Within PET-OMat-S (machine-learned potential), Nb2C(10-10) (#164) (8.1 Å film) is found to have a surface energy of 2.74 J/m².
Within r2SCAN, Pb2SnS2Te(11-20) (#164) (8.5 Å film) is found to have an electron affinity of 3.37 eV.